DFT results

We ran r2SCAN+rVV10 on a shorted capacitor of polar (Pca21) Hf0.5Zr0.5O2 (001) between W(110) electrodes (8 cation planes thick, ordered alloy, bcc W strained to fit the film, abrupt single-domain model, polarization counted from cubic fluorite, polarized from bottom to top, with one added O atom between cation planes 5 and 6 from the bottom, one per 79 Å², neutral cell, planes counted from the interface that the polarization points away from) (remark: not checked against measurements) and found that its Bader charge averaged over the cations in cation plane 1 is 2.46 e, its Bader charge averaged over the cations in cation plane 2 is 2.67 e, its Bader charge averaged over the cations in cation plane 3 is 2.67 e, its Bader charge averaged over the cations in cation plane 4 is 2.67 e, its Bader charge averaged over the cations in cation plane 5 is 2.67 e and its Bader charge averaged over the cations in cation plane 6 is 2.66 e. We ran r2SCAN+rVV10 on a shorted capacitor of tetragonal (P4mm) PbTiO3 (001) on SrO-ended SrRuO3(001) and under SrO-ended SrMoO3(001) (17 cation planes thick, ending in TiO2, cubic perovskite SrRuO3 and cubic perovskite SrMoO3 strained to fit the film, abrupt single-domain model, polarized away from the top interface, planes counted from the interface that the polarization points away from) (remark: not checked against measurements) and found that its Bader charge averaged over the cations in cation plane 1 is 2.29 e, its Bader charge averaged over the cations in cation plane 2 is 1.43 e, its Bader charge averaged over the cations in cation plane 3 is 2.30 e, its Bader charge averaged over the cations in cation plane 4 is 1.43 e, its Bader charge averaged over the cations in cation plane 5 is 2.30 e and its Bader charge averaged over the cations in cation plane 6 is 1.43 e.